{"formula": "β-Si3N4(0001) with 6.0 OH and 6.0 NH per nm²", "case": "etch step (*N)2(*NH)Si(OH) + H2O(g) + H2O(g) → (*N)2Si(OH)2···*NH2 + H2O(g) (H2O adding across the Si-N back bond (to *NH), with a second H2O as the proton's relay), 1.50 nm² cell", "xc": "r2SCAN+rVV10", "remark": "the surface is metastable, as it has a lower form; charges from the smooth valence density", "Bader charge of the reacting Si atom at the transition state [e]": 3.13, "Bader charge of the reacting N atom at the transition state [e]": -1.86}